DFT results

According to r2SCAN, intermetallic Pt3In2 (Pmma, orthorhombic) has a density of 14.63 g/cm³, an energy above competing phases of 42 meV/atom, a cohesive energy of 4.91 eV/atom and a states at Fermi level of 0.33 per eV per atom. At the r2SCAN+rVV10 level, Ga2Al2GeSb2Te (P2_12_12, orthorhombic) shows a net magnetic moment of 0.00 μB per atom.